Simulation summary

With HSE06 (partly with r²SCAN force constants) + T-matrix and Boltzmann transport, we obtain for Li replacing Ga in GaN (neutral, 2 unpaired electrons, 1e20 defects/cm³) (remark: the same calculation in r2SCAN missed its lab check; leaves out scattering by the defect's spin or reorientation; the change in the bonds probably reaches beyond the atoms calculated; from a small supercell, whose images affect the defect strongly; rough, as its distortion may be an artifact of one k-point) a mean rate of pure mass-difference scattering of phonons by defects at 1 THz of 0.033 ns⁻¹, a mean rate of pure mass-difference scattering of phonons by defects at 1.5 THz of 0.16 ns⁻¹, a mean rate of pure mass-difference scattering of phonons by defects at 2 THz of 0.49 ns⁻¹, a mean rate of pure mass-difference scattering of phonons by defects at 3 THz of 2.2 ns⁻¹, a mean rate of pure mass-difference scattering of phonons by defects at 4 THz of 6.6 ns⁻¹ and a mean rate of pure mass-difference scattering of phonons by defects at 6 THz of 42 ns⁻¹.

Calculations on As replacing Zn in ZnSe (charge +1, no free-carrier scattering, 1e20 defects/cm³) with PBEsol (partly with r²SCAN force constants) + T-matrix and Boltzmann transport (remark: the same calculation in r2SCAN missed its lab check on dopants that give free carriers; from a small supercell, whose images affect the defect strongly) yield a mean rate of pure mass-difference scattering of phonons by defects at 0.5 THz of 0.00044 ns⁻¹, a mean rate of pure mass-difference scattering of phonons by defects at 1 THz of 0.011 ns⁻¹, a mean rate of pure mass-difference scattering of phonons by defects at 1.5 THz of 0.16 ns⁻¹, a mean rate of pure mass-difference scattering of phonons by defects at 2 THz of 0.97 ns⁻¹ and a mean rate of pure mass-difference scattering of phonons by defects at 3 THz of 0.57 ns⁻¹.

Calculations on Pt replacing Zn in ZnO (neutral, 2 unpaired electrons, Pt relaxed off the site, 1e20 defects/cm³) with PBEsol (partly with r²SCAN force constants) + T-matrix and Boltzmann transport (remark: the same calculation in r2SCAN missed its lab check; leaves out scattering by the defect's spin or reorientation; sensitive to a small gap between the defect's levels) yield a mean rate of pure mass-difference scattering of phonons by defects at 1.5 THz of 11 ns⁻¹, a mean rate of pure mass-difference scattering of phonons by defects at 2 THz of 94 ns⁻¹, a mean rate of pure mass-difference scattering of phonons by defects at 3 THz of 28 ns⁻¹ and a mean rate of pure mass-difference scattering of phonons by defects at 4 THz of 23 ns⁻¹.

Calculations on S replacing O in ZnInGaO4 (space group R3m, #160) (ordered model, (1 Ga + 3 Zn)-coordinated O site, neutral, 1e20 defects/cm³) with HSE06 (partly with r²SCAN force constants) + T-matrix and Boltzmann transport (remark: the same calculation in r2SCAN missed its lab check; the real, disordered material conducts heat much less well) yield a mean rate of pure mass-difference scattering of phonons by defects at 1.5 THz of 0.026 ns⁻¹.

With PBEsol (partly with r²SCAN force constants) + T-matrix and Boltzmann transport, we obtain for Mn replacing In in InAs (charge -1, 5 unpaired electrons, no free-carrier scattering, 1e20 defects/cm³) (remark: the same calculation in r2SCAN missed its lab check on dopants that give free carriers; leaves out scattering by the defect's spin or reorientation; the change in the bonds probably reaches beyond the atoms calculated; the host's gap nearly or wholly closes in this functional) a mean rate of pure mass-difference scattering of phonons by defects at 0.5 THz of 0.020 ns⁻¹, a mean rate of pure mass-difference scattering of phonons by defects at 1 THz of 0.53 ns⁻¹, a mean rate of pure mass-difference scattering of phonons by defects at 1.5 THz of 9.8 ns⁻¹ and a mean rate of pure mass-difference scattering of phonons by defects at 2 THz of 21 ns⁻¹.

Calculations on Ba replacing C in 4H-SiC (space group P6_3mc, #186) (4H polytype, hexagonal (h) C site, charge +2, 2 unpaired electrons, no free-carrier scattering, 1e20 defects/cm³) with HSE06 (partly with r²SCAN force constants) + T-matrix and Boltzmann transport (remark: the same calculation in r2SCAN missed its lab check on dopants that give free carriers; leaves out scattering by the defect's spin or reorientation; from a small supercell, whose images affect the defect strongly) yield a mean rate of pure mass-difference scattering of phonons by defects at 2 THz of 2.0 ns⁻¹, a mean rate of pure mass-difference scattering of phonons by defects at 3 THz of 17 ns⁻¹, a mean rate of pure mass-difference scattering of phonons by defects at 4 THz of 160 ns⁻¹, a mean rate of pure mass-difference scattering of phonons by defects at 6 THz of 230 ns⁻¹, a mean rate of pure mass-difference scattering of phonons by defects at 8 THz of 73 ns⁻¹ and a mean rate of pure mass-difference scattering of phonons by defects at 12 THz of 77 ns⁻¹.

Calculations on a substitutional Cr atom in Ge (neutral, 2 unpaired electrons, 1e20 defects/cm³) with HSE06 (partly with r²SCAN force constants) + T-matrix and Boltzmann transport (remark: the same calculation in r2SCAN missed its lab check; leaves out scattering by the defect's spin or reorientation; from a small supercell, whose images affect the defect strongly) yield a mean rate of pure mass-difference scattering of phonons by defects at 0.5 THz of 0.00084 ns⁻¹, a mean rate of pure mass-difference scattering of phonons by defects at 1 THz of 0.015 ns⁻¹, a mean rate of pure mass-difference scattering of phonons by defects at 1.5 THz of 0.093 ns⁻¹, a mean rate of pure mass-difference scattering of phonons by defects at 2 THz of 0.68 ns⁻¹, a mean rate of pure mass-difference scattering of phonons by defects at 3 THz of 3.3 ns⁻¹ and a mean rate of pure mass-difference scattering of phonons by defects at 4 THz of 2.7 ns⁻¹.

Calculations on a substitutional Re atom in C (space group Fd-3m, #227) (charge +1, 2 unpaired electrons, no free-carrier scattering, 1e20 defects/cm³) with r²SCAN + T-matrix and Boltzmann transport (remark: this method missed its lab check on dopants that give free carriers; leaves out scattering by the defect's spin or reorientation) yield a mean rate of pure mass-difference scattering of phonons by defects at 4 THz of 28 ns⁻¹, a mean rate of pure mass-difference scattering of phonons by defects at 6 THz of 1500 ns⁻¹, a mean rate of pure mass-difference scattering of phonons by defects at 8 THz of 230 ns⁻¹, a mean rate of pure mass-difference scattering of phonons by defects at 12 THz of 75 ns⁻¹, a mean rate of pure mass-difference scattering of phonons by defects at 16 THz of 54 ns⁻¹ and a mean rate of pure mass-difference scattering of phonons by defects at 24 THz of 76 ns⁻¹.

Calculations on Fe replacing Al in zinc-blende AlP (space group F-43m, #216) (neutral, 5 unpaired electrons, 1e20 defects/cm³) with PBEsol (partly with r²SCAN force constants) + T-matrix and Boltzmann transport (remark: the same calculation in r2SCAN missed its lab check; leaves out scattering by the defect's spin or reorientation) yield a mean rate of pure mass-difference scattering of phonons by defects at 1 THz of 0.052 ns⁻¹, a mean rate of pure mass-difference scattering of phonons by defects at 1.5 THz of 0.34 ns⁻¹, a mean rate of pure mass-difference scattering of phonons by defects at 2 THz of 1.6 ns⁻¹, a mean rate of pure mass-difference scattering of phonons by defects at 3 THz of 31 ns⁻¹, a mean rate of pure mass-difference scattering of phonons by defects at 4 THz of 34 ns⁻¹ and a mean rate of pure mass-difference scattering of phonons by defects at 6 THz of 20 ns⁻¹.

Calculations on F replacing Te in ZnTe (charge +1, F relaxed off the site, no free-carrier scattering, 1e20 defects/cm³) with PBEsol (partly with r²SCAN force constants) + T-matrix and Boltzmann transport (remark: the same calculation in r2SCAN missed its lab check on dopants that give free carriers) yield a mean rate of pure mass-difference scattering of phonons by defects at 0.5 THz of 0.066 ns⁻¹, a mean rate of pure mass-difference scattering of phonons by defects at 1 THz of 1.2 ns⁻¹, a mean rate of pure mass-difference scattering of phonons by defects at 1.5 THz of 9.1 ns⁻¹ and a mean rate of pure mass-difference scattering of phonons by defects at 2 THz of 29 ns⁻¹.

Calculations on C replacing Al in sapphire (Al2O3) (charge -1, no free-carrier scattering, 1e20 defects/cm³) with HSE06 (partly with r²SCAN force constants) + T-matrix and Boltzmann transport (remark: the same calculation in r2SCAN missed its lab check on dopants that give free carriers) yield a mean rate of pure mass-difference scattering of phonons by defects at 2 THz of 0.022 ns⁻¹, a mean rate of pure mass-difference scattering of phonons by defects at 3 THz of 0.11 ns⁻¹, a mean rate of pure mass-difference scattering of phonons by defects at 4 THz of 0.37 ns⁻¹, a mean rate of pure mass-difference scattering of phonons by defects at 6 THz of 2.2 ns⁻¹, a mean rate of pure mass-difference scattering of phonons by defects at 8 THz of 11 ns⁻¹ and a mean rate of pure mass-difference scattering of phonons by defects at 12 THz of 18 ns⁻¹.

Calculations on S on Si's site in diamond cubic Si (space group Fd-3m) (neutral, 1e20 defects/cm³) with HSE06 (partly with r²SCAN force constants) + T-matrix and Boltzmann transport (remark: the same calculation in r2SCAN missed its lab check; rough, as its electronic state depends on the k-points; the force constants are rough) yield a mean rate of pure mass-difference scattering of phonons by defects at 1 THz of 0.00052 ns⁻¹, a mean rate of pure mass-difference scattering of phonons by defects at 1.5 THz of 0.0029 ns⁻¹, a mean rate of pure mass-difference scattering of phonons by defects at 2 THz of 0.010 ns⁻¹, a mean rate of pure mass-difference scattering of phonons by defects at 3 THz of 0.087 ns⁻¹, a mean rate of pure mass-difference scattering of phonons by defects at 4 THz of 0.63 ns⁻¹ and a mean rate of pure mass-difference scattering of phonons by defects at 6 THz of 0.98 ns⁻¹.

With r²SCAN + T-matrix and Boltzmann transport, we obtain for Pd replacing Al in AlN (charge -3, no free-carrier scattering, 1e20 defects/cm³) (remark: this method missed its lab check on dopants that give free carriers) a mean rate of pure mass-difference scattering of phonons by defects at 2 THz of 1.3 ns⁻¹, a mean rate of pure mass-difference scattering of phonons by defects at 3 THz of 11 ns⁻¹, a mean rate of pure mass-difference scattering of phonons by defects at 4 THz of 83 ns⁻¹, a mean rate of pure mass-difference scattering of phonons by defects at 6 THz of 170 ns⁻¹, a mean rate of pure mass-difference scattering of phonons by defects at 8 THz of 59 ns⁻¹ and a mean rate of pure mass-difference scattering of phonons by defects at 12 THz of 67 ns⁻¹.